Computed values

Formula & Symmetry & Theory & Mean interband ε2 from 800 to 2500 nm \\
\hline
HoNiGe3 & Cmmm & r2SCAN & 26 \\
Ta$_{5}$GaAlSn & Fmmm, no. 69 & r2SCAN & 33 \\
Ba$_{2}$MgAl$_{3}$Ge$_{4}$ & P-4m2, no. 115 & r2SCAN & 13 \\
AgTa$_{2}$Te$_{4}$ & Pm, no. 6 & r2SCAN+rVV10 & 12 \\
ZrAgInSn & Pmmm, no. 47 & r2SCAN & 20 \\
CaYbPBr & R3m, no. 160 & r2SCAN+rVV10 & 4.7 \\
Bi3Se4 & R-3m & r2SCAN+rVV10 & 16 \\
CmCr$_{2}$B$_{6}$ & Immm, no. 71 & r2SCAN & 35 \\
Ti$_{3}$NbSn$_{2}$C$_{2}$ & P3m1, no. 156 & r2SCAN & 30 \\
TaGe & Immm, no. 71 & r2SCAN & 31 \\
WRu$_{3}$ & Pmmn, no. 59 & r2SCAN & 56 \\
HfRhIrIn & I-4m2, no. 119 & r2SCAN & 15 \\
CaRu$_{4}$Sn$_{6}$ & I-42m, no. 121 & r2SCAN & 18 \\
CaThGa$_{3}$ & Cmcm, no. 63 & r2SCAN & 27 \\
La$_{2}$PdPt$_{4}$Sb$_{3}$ & P-4m2, no. 115 & r2SCAN & 27 \\
ScHfIr & Pnma, no. 62 & r2SCAN & 24 \\
Ti$_{2}$MoGe & P4/mmm, no. 123 & r2SCAN & 34 \\
SrAg5In & I-4m2 & r2SCAN & 50 \\
Sc$_{4}$NiRh$_{2}$ & R-3m, no. 166 & r2SCAN & 31 \\
Ti4AuSiN2 & P-6m2 & r2SCAN & 49 \\
Ag$_{4}$Au$_{7}$Al & P-3m1, no. 164 & r2SCAN & 33 \\
Zr$_{9}$Mo$_{4}$Ir & P6$_{3}$/mmc, no. 194 & r2SCAN & 61 \\
Rh$_{4}$Sn$_{3}$Sb & Pm, no. 6 & r2SCAN & 19 \\
Sc3Zr2S8 & C2/m & r2SCAN & 3.3 \\